We ran DFT (PBEsol) on BeCdSe2 in Pmn21 and found that its K0 is 61 GPa.